Relaxed structures from a DFT study of Ga on Si's site near the interface of Si3N4 on the polar faces of Al0.25Ga0.75N

They can include metastable forms and reference structures, such as a clean host or a free molecule. Learned potentials proposed many of the starting structures, and made any amorphous part.

A periodic cell (Al20Ga56H21N146Si49, charge -1), relaxed in r2SCAN:
292
Lattice="11.4786 0 0 -0.4415 11.4701 0 -0.3003 -0.2072 23.7841" pbc="T T T"
H 7.25 10.338 0.022
N 10.196 1.2 0.481
N 0.028 6.618 0.563
N 9.165 4.405 0.688
N 6.99 1.984 0.79
N 3.828 2.723 0.838
N 0.742 3.518 0.848
N 6.083 5.032 0.764
N 2.124 8.899 0.838
N 10.562 9.679 0.816
N 4.313 11.094 0.799
N 1.637 0.417 0.949
N 3.095 5.808 0.949
N 8.298 7.373 0.917
N 5.239 8.047 0.904
N 7.466 10.428 1.005
Ga 8.743 2.497 1.24
Ga 10.134 7.856 1.33
Al 9.249 10.969 1.304
Ga 6.539 0.285 1.435
Ga 3.36 0.902 1.437
Al 0.401 1.676 1.355
Ga 5.686 3.194 1.392
Ga 10.942 4.867 1.406
Ga 7.828 5.574 1.441
Al 4.76 6.273 1.443
Ga 1.784 7.051 1.37
Al 0.838 10.188 1.407
Ga 2.572 4.099 1.454
Ga 6.983 8.637 1.533
Ga 3.899 9.338 1.49
N 9.228 10.937 3.226
N 0.358 1.754 3.272
N 8.79 2.515 3.253
N 10.962 4.844 3.317
N 10.101 7.843 3.29
N 0.861 10.076 3.318
N 6.53 0.21 3.378
N 3.49 0.958 3.384
N 5.662 3.324 3.353
N 2.574 4.058 3.402
N 7.823 5.548 3.365
N 4.824 6.331 3.366
N 1.734 7.114 3.369
N 6.947 8.615 3.443
N 3.896 9.322 3.416
Ga 1.684 0.445 3.916
Ga 10.097 1.241 3.939
Ga 6.998 2.018 3.931
Al 3.041 5.83 3.917
Ga 10.547 9.65 3.924
Ga 3.903 2.757 3.985
Ga 0.804 3.517 3.965
Ga 9.199 4.286 3.95
Al 6.086 5.058 3.969
Ga -0.034 6.609 3.988
Ga 8.33 7.344 3.971
Al 5.216 8.08 4.007
Al 2.137 8.857 3.991
Ga 7.458 10.435 3.965
Ga 4.344 11.146 4.03
N 3.001 5.844 5.842
N 1.696 0.46 5.887
N 10.099 1.228 5.891
N 6.99 1.96 5.9
N 3.898 2.752 5.926
N 0.777 3.544 5.917
N 9.254 4.301 5.898
N 6.109 5.043 5.853
N -0.029 6.558 5.937
N 8.338 7.36 5.905
N 5.195 8.13 5.886
N 2.167 8.853 5.891
N 10.538 9.653 5.874
N 7.426 10.457 5.915
N 4.372 11.131 5.98
Al 6.551 0.214 6.528
Ga 8.764 2.5 6.513
Ga 5.671 3.26 6.534
Ga 2.572 4.052 6.522
Al 10.985 4.801 6.519
Ga 7.875 5.558 6.495
Ga 4.776 6.319 6.512
Al 1.724 7.095 6.486
Ga 10.116 7.875 6.527
Ga 6.981 8.645 6.499
Al 3.897 9.367 6.518
Ga 0.834 10.145 6.546
Ga 9.215 10.916 6.542
Ga 3.456 0.965 6.561
Ga 0.387 1.738 6.557
N 6.544 0.217 8.428
N 10.997 4.788 8.411
N 7.831 5.553 8.427
N 1.732 7.093 8.371
N 6.954 8.627 8.438
N 3.93 9.329 8.402
N 3.428 1.002 8.52
N 0.423 1.701 8.523
N 8.763 2.502 8.451
N 5.636 3.284 8.488
N 2.616 4.005 8.479
N 4.834 6.313 8.466
N 10.112 7.913 8.464
N 0.851 10.191 8.512
N 9.219 10.915 8.489
Ga 9.205 4.313 9.029
Ga -0.035 6.602 9.019
Ga 8.322 7.36 9.013
Al 5.231 8.088 9.019
Ga 10.093 1.235 9.111
Ga 6.986 1.999 9.094
Al 3.904 2.756 9.106
Ga 0.847 3.517 9.135
Al 6.113 5.032 9.052
Ga 3.027 5.814 9.088
Ga 2.16 8.857 9.105
Ga 7.434 10.409 9.085
Ga 4.317 11.135 9.063
Al 1.723 0.452 9.166
Ga 10.566 9.693 9.194
N 9.202 4.314 10.947
N 6.136 5 10.941
N -0.015 6.64 10.934
N 8.354 7.38 10.916
N 5.227 8.082 10.894
N 10.076 1.298 11.049
N 3.909 2.764 11.001
N 2.973 5.84 11.03
N 7.439 10.413 11.041
N 4.274 11.051 10.996
N 1.691 0.452 11.08
N 7.047 1.984 11.06
N 0.826 3.496 11.129
N 2.191 8.803 11.057
N 10.566 9.755 11.203
Ga 10.974 4.869 11.531
Ga 6.473 0.169 11.593
Al 8.795 2.581 11.579
Ga 5.675 3.229 11.639
Ga 7.867 5.623 11.586
Ga 4.792 6.276 11.557
Ga 10.108 7.901 11.606
Ga 6.992 8.595 11.56
Al 3.944 9.264 11.589
Ga 3.476 0.963 11.713
Al 0.362 1.704 11.651
Al 1.671 7.072 11.66
Ga 2.612 4.059 11.791
Ga 9.14 11.028 11.767
Ga 0.96 10.112 11.877
H 0.24 1.506 13.226
H 3.684 1.109 13.28
N 6.115 0.027 13.424
N 8.954 2.953 13.381
N 5.02 6.115 13.448
N 6.997 8.284 13.439
N 10.802 5.204 13.453
N 8.084 5.773 13.496
N 1.389 7.153 13.511
N 10.001 7.817 13.495
N 4.091 8.711 13.492
N 5.583 3.147 13.73
N 2.959 4.279 13.662
N 9.042 0.012 13.785
N 1.578 9.828 13.777
H 6.555 3.404 13.943
H -0.009 4.536 13.874
Si 9.159 4.572 13.936
H 4.273 9.638 13.91
Si 8.405 7.42 14.011
Si 5.501 7.63 14.045
Si -0.198 6.847 14.12
Si 4.559 4.67 14.216
H 0.448 2.645 14.299
Si 2.417 8.328 14.279
H 9.348 10.995 14.359
Si 5.637 1.351 14.469
Si 6.986 11.19 14.479
Si 8.859 1.73 14.562
N 0.555 3.39 14.999
Si 2.176 3.896 15.127
Si 0.877 10.567 15.092
N 7.286 1.394 15.151
N 1.533 0.782 15.366
N 10.622 10.671 15.486
N 9.211 4.326 15.603
N 3.365 2.731 15.715
N 5.724 7.653 15.748
N 8.48 7.855 15.716
N 4.685 0.475 15.77
N 10.108 1.845 15.767
N 6.65 10.192 15.789
N 4.707 4.836 15.947
N -0.377 6.791 15.877
N 2.894 7.941 15.863
Si 10.626 3.463 16.032
Si -0.091 0.802 16.122
Si 3.028 1.161 16.138
H 9.049 5.119 16.209
N 1.941 5.237 16.255
Si 7.051 8.591 16.305
Si 4.359 7.963 16.699
N 1.188 9.93 16.665
Si 4.526 3.35 16.847
Si 9.809 7.582 16.762
Si 5.307 10.856 16.771
H 6.416 2.075 16.942
Si 3.441 5.425 17.042
Si 0.51 5.761 17.022
Si -0.41 10.174 17.104
N 4.388 9.553 17.384
N 11.075 4.21 17.478
N 5.686 2.371 17.596
Ga 2.494 9.169 17.611
H 6.809 6.05 17.699
N -0.161 0.298 17.847
N 2.591 1.339 17.792
N 10.262 8.92 17.815
N 9.4 6.421 17.947
N 6.878 0.136 18.047
N 4.041 6.725 17.952
N 7.129 8.764 18.022
N 3.481 4.016 18.056
H 2.025 0.604 18.192
H 8.761 2.129 18.464
N 0.615 6.75 18.473
Si 7.926 5.994 18.655
Si 7.383 10.36 18.747
Si 2.663 2.733 18.787
Si 10.056 3.885 18.91
Si 5.918 1.268 19.017
N 9.638 2.203 18.976
N 8.346 4.426 19.203
Si 10.569 6.506 19.228
Si 10.362 0.682 19.264
N 2.072 8.821 19.441
N 8.982 10.675 19.39
Si 10.118 9.301 19.531
Si 6.496 8.132 19.569
Si 4.253 6.293 19.665
N 4.97 -0.07 19.831
N 1.288 3.018 19.826
N 10.92 4.97 19.945
Si 1.582 7.256 19.892
N 3.789 2.302 19.992
N 5.415 4.908 20.023
N 7.494 6.865 20.108
N 4.892 7.929 20.148
N 6.382 2.478 20.241
N 2.552 5.843 20.171
N 9.908 7.76 20.182
N 6.636 9.756 20.183
Si 7.094 4.046 20.293
N 2.132 0.302 20.408
Si 1.119 4.643 20.479
Si 4.877 3.376 20.609
N -0.08 9.892 20.585
Si 1.678 10.048 20.58
Si 3.766 0.741 20.666
Si 4.773 9.734 20.685
Si 1.123 1.596 20.916
N 10.977 0.959 20.998
H -0.453 10.73 21.042
Si 8.693 7.372 21.324
H 0.146 8.222 21.445
N 0.678 7.35 21.497
N 3.143 9.894 21.633
Si 7.267 10.092 21.774
N 8.368 0.284 22.023
N 7.335 4.318 22.039
N 0.756 4.818 22.198
N 9.528 6.022 22.236
N 8.21 8.744 22.187
N 4.086 0.962 22.345
N 4.492 3.663 22.27
N 5.549 10.161 22.285
H 7.562 0.823 22.361
Si 9.802 1.261 22.364
N 1.66 2.296 22.407
N 10.092 3.036 22.393
H 5.471 6.155 22.398
Si -0.188 6.223 22.528
Si 8.941 4.401 22.693
Si 5.754 4.76 22.788
Si 4.069 10.85 22.835
Si 3.418 2.424 22.898
Si 0.358 3.342 22.906
H 1.905 8.672 23.6
H 10.208 9.445 23.575
H 7.946 7.327 23.689
H 4.966 7.902 23.667

A periodic cell (Al20Ga56H21N146Si49, net moment 1 μB), relaxed in r2SCAN:
292
Lattice="11.4786 0 0 -0.4415 11.4701 0 -0.3003 -0.2072 23.7841" pbc="T T T"
H 7.241 10.334 0.021
N 10.199 1.198 0.479
N 0.024 6.604 0.585
N 9.166 4.402 0.689
N 6.991 1.98 0.784
N 3.834 2.722 0.838
N 6.085 5.03 0.769
N 2.122 8.893 0.843
N 10.562 9.673 0.819
N 4.314 11.088 0.794
N 1.638 0.413 0.943
N 0.744 3.51 0.851
N 3.094 5.805 0.941
N 8.299 7.37 0.916
N 5.238 8.044 0.906
N 7.467 10.423 1.002
Ga 8.741 2.492 1.247
Ga 10.131 7.855 1.345
Al 9.249 10.964 1.307
Ga 6.541 0.282 1.438
Ga 3.36 0.898 1.437
Al 0.404 1.669 1.362
Ga 5.69 3.19 1.399
Ga 10.941 4.853 1.422
Ga 7.83 5.572 1.448
Al 4.756 6.271 1.448
Ga 1.787 7.046 1.385
Al 0.839 10.185 1.41
Ga 2.576 4.097 1.459
Ga 6.982 8.634 1.536
Ga 3.899 9.334 1.493
N 9.227 10.935 3.226
N 0.358 1.75 3.274
N 8.79 2.513 3.254
N 10.962 4.839 3.326
N 10.1 7.841 3.298
N 0.86 10.074 3.32
N 6.529 0.208 3.378
N 3.49 0.956 3.382
N 5.663 3.322 3.356
N 2.574 4.056 3.405
N 7.823 5.547 3.368
N 4.821 6.329 3.368
N 1.734 7.111 3.375
N 6.946 8.613 3.444
N 3.895 9.321 3.418
Ga 1.685 0.443 3.92
Ga 10.097 1.239 3.941
Ga 6.998 2.015 3.935
Al 3.041 5.828 3.927
Ga 10.547 9.65 3.929
Ga 3.903 2.755 3.987
Ga 0.805 3.513 3.97
Ga 9.197 4.284 3.957
Al 6.085 5.057 3.972
Ga -0.035 6.607 3.994
Ga 8.328 7.343 3.977
Al 5.215 8.079 4.01
Al 2.136 8.856 3.995
Ga 7.457 10.433 3.967
Ga 4.343 11.144 4.032
N 2.999 5.844 5.849
N 1.695 0.46 5.889
N 10.098 1.228 5.892
N 6.989 1.96 5.902
N 3.897 2.752 5.927
N 0.777 3.543 5.921
N 9.252 4.301 5.903
N 6.107 5.044 5.855
N -0.03 6.559 5.942
N 8.336 7.36 5.91
N 5.192 8.13 5.888
N 2.165 8.853 5.895
N 10.537 9.653 5.878
N 7.425 10.456 5.917
N 4.37 11.13 5.982
Al 6.55 0.214 6.527
Ga 8.763 2.499 6.512
Ga 5.67 3.261 6.532
Ga 2.571 4.051 6.523
Al 10.984 4.802 6.52
Ga 7.873 5.559 6.497
Ga 4.775 6.321 6.515
Al 1.722 7.096 6.49
Ga 10.113 7.875 6.529
Ga 6.978 8.644 6.501
Al 3.894 9.366 6.52
Ga 0.833 10.146 6.548
Ga 9.213 10.916 6.541
Ga 3.455 0.965 6.56
Ga 0.387 1.737 6.557
N 6.542 0.217 8.429
N 10.995 4.792 8.414
N 7.828 5.557 8.43
N 1.728 7.097 8.378
N 6.948 8.627 8.441
N 3.925 9.33 8.407
N 3.426 1.004 8.52
N 0.423 1.702 8.524
N 8.762 2.505 8.451
N 5.634 3.286 8.488
N 2.615 4.008 8.481
N 4.83 6.316 8.47
N 10.108 7.914 8.468
N 0.849 10.194 8.518
N 9.217 10.917 8.489
Ga 9.203 4.315 9.023
Al 6.109 5.035 9.048
Ga -0.039 6.605 9.02
Ga 8.317 7.363 9.013
Al 5.226 8.091 9.022
Ga 10.093 1.238 9.105
Ga 6.985 2 9.086
Al 3.902 2.758 9.1
Ga 0.845 3.519 9.129
Ga 3.025 5.816 9.086
Ga 2.156 8.86 9.107
Ga 7.433 10.408 9.078
Ga 4.313 11.136 9.056
Al 1.723 0.455 9.166
Ga 10.563 9.695 9.188
N 9.198 4.32 10.943
N 6.13 5.005 10.94
N -0.02 6.647 10.94
N 8.346 7.386 10.92
N 5.217 8.087 10.904
N 10.079 1.304 11.044
N 3.909 2.766 10.997
N 2.969 5.843 11.031
N 7.439 10.412 11.036
N 4.269 11.053 10.993
N 1.694 0.459 11.09
N 7.046 1.985 11.055
N 0.823 3.501 11.128
N 2.183 8.809 11.069
N 10.562 9.759 11.202
Ga 10.97 4.872 11.518
Ga 6.473 0.168 11.57
Al 0.36 1.712 11.649
Al 8.794 2.585 11.567
Ga 5.676 3.233 11.625
Ga 7.863 5.624 11.574
Ga 4.787 6.278 11.555
Ga 10.099 7.908 11.6
Ga 6.984 8.6 11.563
Al 3.935 9.271 11.587
Ga 3.483 0.969 11.705
Al 1.669 7.072 11.656
Ga 2.611 4.059 11.775
Ga 9.139 11.035 11.75
Ga 0.946 10.122 11.87
H 0.245 1.517 13.229
H 3.749 1.124 13.283
N 6.115 0.004 13.401
N 8.953 2.962 13.37
N 10.798 5.208 13.448
N 6.974 8.283 13.45
N 8.073 5.773 13.488
N 5.002 6.117 13.453
N 1.391 7.15 13.522
N 9.987 7.821 13.497
N 4.063 8.713 13.52
N 5.585 3.148 13.718
N 2.964 4.26 13.651
N 9.05 0.027 13.754
N 1.547 9.829 13.793
H 6.557 3.4 13.935
H -0.009 4.542 13.86
Si 9.151 4.576 13.924
H 4.263 9.646 13.919
Si 8.386 7.415 14.002
Si -0.21 6.849 14.102
Si 5.477 7.627 14.053
Si 4.561 4.66 14.206
H 0.439 2.646 14.275
Si 2.391 8.355 14.258
H 9.354 11.016 14.338
Si 5.624 1.341 14.421
Si 7.001 11.194 14.438
Si 8.853 1.733 14.54
N 0.557 3.374 14.996
N 7.276 1.392 15.118
Si 2.182 3.873 15.106
Si 0.849 10.529 15.131
N 1.546 0.737 15.4
N 10.588 10.698 15.479
N 9.21 4.336 15.595
N 3.359 2.712 15.715
N 8.447 7.832 15.716
N 4.702 0.468 15.756
N 10.094 1.85 15.754
N 5.658 7.681 15.762
N 6.702 10.212 15.768
N 4.709 4.826 15.944
N -0.373 6.799 15.868
N 2.843 7.992 15.907
Si 10.614 3.457 16.011
Si -0.091 0.824 16.111
Si 3.042 1.136 16.149
H 9.045 5.13 16.198
N 1.955 5.242 16.219
Si 7.019 8.596 16.283
Si 9.789 7.586 16.74
N 1.117 9.871 16.715
Si 5.388 10.926 16.733
Si 4.522 3.337 16.838
Si 4.317 8.022 16.759
H 6.433 2.101 16.936
Si 3.449 5.408 17.034
Si 0.498 5.705 16.971
Si -0.488 10.212 17.102
N 4.439 9.625 17.372
N 11.086 4.202 17.456
N 5.691 2.372 17.587
Ga 1.794 8.429 17.565
H 6.851 6.054 17.696
N -0.189 0.328 17.838
N 2.625 1.325 17.8
N 10.214 8.931 17.812
N 9.436 6.429 17.939
N 6.9 0.16 18.042
N 3.986 6.74 17.952
N 7.068 8.789 18.006
N 3.473 4.014 18.05
H 2.177 0.535 18.243
N 0.705 6.826 18.373
H 8.752 2.185 18.557
Si 7.962 6.007 18.66
Si 7.388 10.376 18.748
Si 2.672 2.72 18.789
Si 10.093 3.916 18.914
Si 5.923 1.285 19.017
N 9.664 2.241 19.003
N 8.388 4.452 19.229
Si 10.631 6.572 19.179
Si 10.367 0.707 19.272
N 8.985 10.692 19.392
N 2.067 8.753 19.465
Si 10.12 9.324 19.541
Si 6.508 8.14 19.576
Si 4.27 6.294 19.666
N 5.001 -0.055 19.834
N 1.295 3.013 19.828
N 11.017 5.046 19.876
N 3.811 2.308 19.986
N 5.426 4.922 20.005
N 7.532 6.892 20.097
Si 1.637 7.25 20.09
N 4.902 7.931 20.131
N 6.403 2.498 20.228
N 2.574 5.822 20.227
N 9.962 7.769 20.181
N 6.651 9.763 20.182
Si 7.118 4.059 20.299
N 2.152 0.308 20.393
Si 1.148 4.628 20.5
Si 1.7 10.053 20.538
Si 4.893 3.388 20.606
N -0.059 9.908 20.562
Si 3.786 0.745 20.666
Si 4.788 9.752 20.681
Si 1.135 1.589 20.921
N 10.99 0.955 21.004
H -0.422 10.755 21.017
Si 8.731 7.377 21.321
H 0.177 8.244 21.518
N 0.696 7.364 21.597
N 3.16 9.9 21.601
Si 7.284 10.098 21.778
N 8.374 0.289 22.021
N 7.34 4.33 22.04
N 0.749 4.81 22.201
N 9.543 6.014 22.225
N 8.247 8.756 22.166
N 4.097 0.962 22.343
N 4.504 3.667 22.264
N 5.559 10.157 22.281
H 7.571 0.822 22.377
Si 9.808 1.258 22.377
N 1.672 2.297 22.405
N 10.097 3.035 22.385
H 5.474 6.154 22.397
Si -0.192 6.206 22.575
Si 8.945 4.397 22.7
Si 5.759 4.762 22.801
Si 4.078 10.848 22.834
Si 3.43 2.425 22.901
Si 0.362 3.332 22.914
H 1.899 8.662 23.606
H 10.205 9.438 23.579
H 7.949 7.315 23.688
H 4.965 7.897 23.669

A periodic cell (Al20Ga56H21N146Si49, charge +1), relaxed in r2SCAN:
292
Lattice="11.4786 0 0 -0.4415 11.4701 0 -0.3003 -0.2072 23.7841" pbc="T T T"
H 7.292 10.401 0.008
N 10.178 1.192 0.473
N 0.007 6.625 0.574
N 9.164 4.407 0.708
N 6.972 1.996 0.777
N 6.09 5.058 0.791
N 2.113 8.904 0.832
N 10.55 9.681 0.812
N 4.3 11.122 0.814
N 1.622 0.418 0.927
N 3.79 2.721 0.882
N 0.722 3.514 0.868
N 3.087 5.811 0.934
N 8.293 7.381 0.917
N 5.225 8.062 0.894
N 7.461 10.439 1
Ga 8.724 2.503 1.253
Ga 10.123 7.865 1.346
Al 9.243 10.969 1.318
Al 0.385 1.671 1.367
Ga 5.672 3.206 1.402
Ga 10.932 4.871 1.431
Ga 1.776 7.053 1.375
Al 0.825 10.191 1.409
Ga 6.548 0.303 1.454
Ga 3.324 0.909 1.48
Ga 2.548 4.117 1.483
Ga 7.833 5.587 1.466
Al 4.746 6.285 1.456
Ga 6.976 8.648 1.523
Ga 3.885 9.346 1.488
N 9.223 10.943 3.228
N 0.35 1.754 3.274
N 8.781 2.52 3.253
N 10.956 4.849 3.33
N 10.094 7.851 3.294
N 0.855 10.084 3.314
N 6.525 0.219 3.383
N 3.477 0.963 3.403
N 5.653 3.331 3.355
N 2.563 4.069 3.416
N 7.82 5.556 3.377
N 4.813 6.341 3.368
N 1.728 7.12 3.366
N 6.94 8.624 3.431
N 3.89 9.333 3.408
Ga 1.671 0.448 3.935
Ga 10.088 1.246 3.944
Ga 6.991 2.028 3.94
Al 3.033 5.84 3.93
Ga 10.542 9.657 3.926
Ga 3.895 2.767 3.992
Ga 0.795 3.519 3.973
Ga 9.192 4.29 3.958
Al 6.079 5.067 3.971
Ga -0.04 6.617 3.992
Ga 8.322 7.355 3.973
Al 5.211 8.091 4.005
Al 2.131 8.865 3.988
Ga 7.453 10.44 3.966
Ga 4.339 11.152 4.035
N 2.997 5.851 5.846
N 1.691 0.468 5.893
N 10.094 1.236 5.89
N 6.987 1.97 5.902
N 3.895 2.761 5.927
N 0.774 3.548 5.918
N 9.249 4.305 5.899
N 6.105 5.05 5.851
N -0.033 6.565 5.936
N 8.332 7.369 5.902
N 5.192 8.141 5.881
N 2.164 8.861 5.885
N 10.534 9.662 5.87
N 7.423 10.465 5.912
N 4.37 11.139 5.979
Al 6.55 0.224 6.524
Ga 8.761 2.507 6.513
Ga 5.668 3.269 6.531
Ga 2.567 4.057 6.517
Al 10.98 4.805 6.513
Ga 7.873 5.565 6.487
Ga 4.775 6.328 6.502
Al 1.72 7.103 6.478
Ga 10.11 7.883 6.515
Ga 6.98 8.655 6.491
Al 3.894 9.377 6.511
Ga 0.829 10.152 6.537
Ga 9.211 10.925 6.535
Ga 3.454 0.974 6.555
Ga 0.381 1.746 6.554
N 6.546 0.23 8.425
N 10.994 4.787 8.404
N 7.835 5.56 8.419
N 1.729 7.1 8.363
N 10.109 7.921 8.449
N 6.959 8.639 8.43
N 3.93 9.343 8.397
N 3.43 1.013 8.512
N 0.422 1.71 8.517
N 8.764 2.509 8.452
N 5.637 3.292 8.486
N 2.615 4.009 8.475
N 4.835 6.321 8.455
N 0.849 10.201 8.5
N 9.218 10.925 8.482
Ga 9.204 4.318 9.021
Al 6.118 5.041 9.032
Ga -0.045 6.603 8.986
Ga 8.324 7.365 8.994
Al 5.237 8.098 8.988
Ga 4.32 11.153 9.046
Al 1.725 0.463 9.143
Ga 10.097 1.243 9.099
Ga 6.99 2.011 9.086
Al 3.906 2.765 9.095
Ga 0.846 3.521 9.124
Ga 3.028 5.818 9.059
Ga 2.155 8.867 9.072
Ga 7.435 10.423 9.069
Ga 10.564 9.699 9.167
N 9.203 4.318 10.946
N 6.145 5.015 10.925
N -0.031 6.633 10.898
N 8.36 7.382 10.901
N 5.239 8.094 10.863
N 10.088 1.302 11.041
N 3.919 2.776 10.998
N 2.975 5.845 11.006
N 2.186 8.814 11.034
N 7.441 10.434 11.034
N 4.283 11.074 10.987
N 1.699 0.465 11.051
N 7.055 2.003 11.063
N 0.83 3.498 11.132
N 10.568 9.757 11.182
Ga 10.975 4.87 11.511
Ga 4.795 6.293 11.5
Ga 7.009 8.61 11.516
Al 3.949 9.283 11.505
Ga 6.475 0.192 11.58
Al 0.372 1.702 11.639
Al 8.812 2.583 11.571
Ga 5.684 3.252 11.605
Ga 7.876 5.627 11.573
Al 1.652 7.069 11.575
Ga 10.114 7.903 11.574
Ga 3.476 0.976 11.706
Ga 9.154 11.031 11.731
Ga 2.617 4.067 11.759
Ga 0.948 10.143 11.819
H 0.288 1.435 13.219
H 3.629 1.128 13.275
N 6.143 0.122 13.43
N 9.027 2.937 13.376
N 10.816 5.199 13.449
N 5.029 6.15 13.396
N 1.345 7.16 13.423
N 7.023 8.301 13.401
N 4.1 8.757 13.414
N 8.092 5.759 13.501
N 10.004 7.813 13.466
N 2.972 4.272 13.653
N 1.593 9.875 13.735
N 9.087 0.015 13.784
N 5.612 3.222 13.776
H 4.259 9.702 13.8
H 6.582 3.519 13.943
H 0.006 4.523 13.85
Si 9.184 4.56 13.928
Si 8.417 7.416 13.981
Si 5.52 7.662 13.965
Si -0.213 6.84 14.095
Si 2.369 8.356 14.058
Si 4.556 4.732 14.182
H 0.448 2.557 14.267
H 9.376 10.97 14.332
Si 5.738 1.463 14.48
Si 7.024 11.244 14.453
Si 8.943 1.726 14.567
N 0.566 3.313 14.955
Si 2.154 3.88 15.086
Si 0.998 10.545 15.142
N 7.362 1.441 15.172
N 1.65 0.751 15.507
N 3.133 7.788 15.486
N 10.749 10.629 15.524
N 9.245 4.28 15.593
N 5.8 7.719 15.685
N 8.517 7.875 15.687
N 4.772 0.659 15.802
N 10.165 1.784 15.811
N 6.69 10.258 15.776
N 3.399 2.903 15.858
N 4.675 5.047 15.94
N -0.381 6.788 15.873
Si 10.662 3.414 16.02
Si -0.031 0.743 16.193
Si 3.116 1.291 16.214
H 9.075 5.056 16.22
N 1.829 5.192 16.182
Si 7.123 8.65 16.252
Si 4.447 8.282 16.433
N 1.299 9.729 16.663
Si 5.377 11.004 16.727
Si 3.297 5.669 16.804
Si 9.806 7.561 16.762
Si 4.581 3.598 16.909
H 6.432 2.288 16.961
Si 0.443 5.733 17.033
N 3.079 7.377 17.008
Si -0.299 10.077 17.124
N 4.35 9.734 17.25
N 11.076 4.17 17.478
H 6.844 5.944 17.641
N 5.726 2.563 17.657
N 2.626 1.557 17.847
N 10.28 8.882 17.829
Ga 2.568 9.166 17.837
N -0.094 0.196 17.912
N 9.397 6.382 17.942
N 7.094 8.742 17.966
N 6.889 0.155 18.074
H 1.977 0.877 18.237
N 3.582 4.438 18.181
H 8.869 2.047 18.275
N 0.614 6.702 18.512
Si 7.924 5.913 18.643
Si 7.294 10.271 18.765
N 9.65 2.128 18.926
Si 2.67 2.937 18.853
Si 10.051 3.823 18.907
Si 5.997 1.353 18.994
N 4.778 7.153 19.119
N 8.343 4.347 19.2
Si 10.551 6.472 19.245
Si 10.338 0.607 19.28
Si 6.271 7.882 19.325
N 8.892 10.598 19.422
Si 10.085 9.253 19.534
Si 4.205 5.643 19.574
N 2.099 8.778 19.576
N 4.917 0.125 19.749
N 1.244 3.036 19.828
N 10.861 4.929 19.957
Si 1.609 7.186 19.95
N 3.755 2.449 20.052
N 5.501 4.658 20.148
N 7.42 6.821 20.057
N 6.346 9.543 20.13
N 2.506 5.715 20.209
N 9.868 7.721 20.188
N 6.487 2.328 20.343
Si 7.144 3.957 20.342
N 2.092 0.315 20.387
Si 1.027 4.621 20.529
Si 3.679 0.852 20.638
N -0.1 9.872 20.59
Si 1.657 10.063 20.608
Si 4.822 10.214 20.722
Si 5.004 3.181 20.823
Si 1.07 1.606 20.913
N 10.947 0.937 20.993
H -0.491 10.696 21.06
Si 8.612 7.325 21.28
H 0.14 8.189 21.421
N 0.664 7.315 21.506
N 3.244 9.988 21.583
Si 7.246 10.061 21.732
N 8.386 0.232 21.989
N 7.345 4.273 22.073
N 8.124 8.703 22.128
N 0.693 4.811 22.232
N 9.483 6.016 22.238
H 7.574 0.755 22.336
N 4.021 1.022 22.318
N 5.597 10.446 22.27
Si 9.788 1.237 22.381
N 1.62 2.307 22.403
N 10.072 3.013 22.397
N 4.537 3.621 22.397
H 5.487 6.145 22.375
Si -0.237 6.224 22.559
Si 8.94 4.386 22.726
Si 5.779 4.767 22.831
Si 0.314 3.333 22.938
Si 4.076 10.964 22.887
Si 3.356 2.454 22.958
H 1.882 8.657 23.596
H 10.212 9.452 23.571
H 7.946 7.3 23.687
H 4.94 7.878 23.657
